First-principles data

Crystal & Space group & System & Theory & Result & experiment \\
\hline
SrCu$_4$Au$_8$ & No. 139 & neutral Cu vacancy, copper-rich environment & r2SCAN meta-GGA & defect formation energy 0.77 eV & - \\
defect chalcopyrite ZnAl$_2$Se$_4$ & - & (1 0 2) facet & r2SCAN meta-GGA & surface energy 0.61 J/m2 & - \\
AgBiCl$_4$ & No. 15 & (1 0 $\bar{1}$) facet & r2SCAN meta-GGA & surface energy 0.12 J/m2 & - \\
Zr$_2$Ir & No. 140 & - & r²SCAN+rVV10 & bulk modulus 142 GPa & - \\
Cu3Ga & Pm-3m & - & r2SCAN meta-GGA & net moment 0.00 μB/atom & - \\
PrNiZn & P-62m & - & r2SCAN meta-GGA & shear modulus 29 GPa; Young's modulus 77 GPa & - \\
LaPdZn$_{11}$ & No. 12 & - & r2SCAN meta-GGA & energy of formation -0.29 eV/atom & - \\
HfMoSi & No. 62 & - & RPBE & adsorption energy of O by RPBE -2.47 eV; adsorption energy of C by RPBE 1.03 eV; adsorption energy of C less that of O by RPBE 3.49 eV & - \\
MnTi$_7$S$_{24}$ & No. 1 & - & HSE06 hybrid DFT & calculated band gap 0.94 eV & - \\
Mn2GaC MAX phase & P63/mmc & - & r2SCAN meta-GGA & bulk modulus 165 GPa & - \\
cubic perovskite CdCsF3 & - & - & r2SCAN meta-GGA & shear modulus 28 GPa; Young's modulus 75 GPa & shear modulus 28.04 GPa (perovskite (cubic), 298 K, Hill average from single-crystal constants, ultrasonic pulse) \\
Co$_8$RuGe$_8$Te$_7$ & No. 1 & - & r²SCANh & net moment 0.00 μB/atom & - \\